* MgScNb2N4 [P2/m], neutral Sc vacancy, 32-atom cell, from the pure elements: r²SCAN-L (remark: doubtful: it includes the strain energy of another functional's geometry) defect formation energy 3.99 eV